First-principles data

| crystal | symmetry | system | method | remark | result | observed |
|---|---|---|---|---|---|---|
| bismuth diselenide (BiSe2) | C2/m | atomically thin sheet, 2 monolayers | HSE06+D3 | - | theoretical minimum direct band gap 1.951 eV | - |
| Ni6Pt (11-20) | R-3m | 5.1 Å thick layer | EAM (force field) | - | E_surf 2.17 J/m2 | - |
| Y2ScAlO6 | P21/c | (010) surface, 8.3 Å film | DFT-HSE06 | - | electron affinity 2.13 eV | - |
| Sc4CNSe2 | P2/m | Ta substituting for Sc (next to 2 C and 1 N), 1 in 16 | DFT-PBEsol | - | energy of substitution 1.29 eV | - |
| Nb2CN | P-6m2 | neutral C vacancy (site 2 of 2), 48-atom cell, from the pure elements | DFT-HSE06 | doubtful: it includes the strain energy of another functional's geometry | E_f 0.54 eV | - |
| Sn2AuLi2 | Fddd | - | DFT-r2SCAN | - | unit cell dimension a 6.447 angstrom; b 6.477 angstrom; lattice constant c 19.88 angstrom | - |
| ordered BaS0.2Se0.8 (100) | Immm | 6.9 Å thick layer | GAM | doubtful: it includes the strain energy of another functional's geometry | E_surf 0.66 J/m2 | - |
| Pt4Zr3Si4 | Immm | neutral interstitial platinum, 33-atom supercell | DFT-HSE06 | - | electronic density of states near the Fermi level (within about 0.4 eV) 0.287 states/eV per atom | - |
| PtHfGe | Pnma | - | mBEEF | doubtful: it includes the strain energy of another functional's geometry | formation enthalpy -1.02 eV/atom | - |
| AlGaInScAs4 | Pm | - | LAK | doubtful: it includes the strain energy of another functional's geometry | formation enthalpy -0.57 eV/atom | - |
| CoNi2Cu3Al6 | Cmmm | Pt substituting for Ni, 1 in 4 | DFT-r2SCAN | - | electronic density of states near the Fermi level (within about 0.4 eV) 0.264 states/eV per atom; electron spin polarization in an energy window around E_F -11.69 % | - |
| NiIrY2 (110) | Amm2 | 8.4 Å thick layer | HSE12 | - | work function Φ 3.42 eV | - |
| MgV2P2O10 | C2/m | Fe substituting for V, 1 in 6 | DFT-HSE06 | doubtful | theoretical maximum bandgap in the neighbourhood of the Fermi energy 1.676 eV | - |
| Hf5CN4 | I4/mmm | - | DFT-PBEsol | - | formation enthalpy -1.73 eV/atom | - |
| A15 Nb3Si | Pm-3n | Pd substituting for Nb, 1 in 24 | PET-OMAD-S (machine-learned potential) | - | energy of substitution -0.15 eV | - |
| Pd5Pt2Fe2 (010) | C2/m | 7.6 Å thick layer | DFT-r2SCAN | - | total magnetic moment per atom 1.02 μB per atom | - |
| Al5Pt2Ta | Fmmm | - | r2SCAN+rVV10+SOC | - | theoretical E_gap 0.00 eV | - |
| CaHfCu4Al2 | P-6m2 | Mo substituting for Hf, 1 in 4 | PET-OMat-S (machine-learned potential) | - | energy of substitution 1.69 eV | - |
| Ga2InCdAu7 | C2 | - | SevenNet-0 (machine-learned potential) | - | formation enthalpy -0.17 eV/atom | - |
| Rh2IrHf | P4/mmm | neutral rhodium-on-hafnium antisite defect, 32-atom supercell | r2SCAN+D3(BJ)-ATM | - | electronic density of states near the Fermi level (within about 0.4 eV) 0.774 states/eV per atom | - |
| molybdenum dioxydichloride (MoO2Cl2) | Cc | atomically thin sheet, 1L nanosheet | DFT-r2SCAN | - | ionization potential 8.43 eV | - |
| LaGa | Cmcm | - | DFT-PBEsol | - | electronic density of states near the Fermi level (within about 0.4 eV) 0.625 states/eV per atom; arithmetic mean of the Voigt and Reuss shear moduli 35.62 GPa; modulus of elasticity (Hill average) 89.53 GPa; ν (Hill average) 0.257; polycrystalline longitudinal elastic wave velocity v_l 3.905 km s⁻¹; transverse sound velocity v_t of the polycrystalline aggregate 2.234 km s⁻¹ | - |
| tetragonal barium molybdate(VI) | - | manganese dopant on a molybdenum site, 1 in every 4 substituted | GW (G₀W₀@HSE06) | doubtful | theoretical maximum bandgap in the neighbourhood of the Fermi energy 3.233 eV | undoped BaMoO4 (scheelite, I41/a): optical gap 4.3 eV (powder, solid-state synthesis at 900 C, crystallite size 154 nm, UV-Vis absorption) |
| Ta2VO6 | P42/mnm | - | PBEsol+DMFT | not the ground state | maximum dynamically screened moment of a d shell in the paramagnetic state 2.893 Bohr magnetons; largest unscreened (instantaneous) d-shell local moment 2.994 Bohr magnetons | - |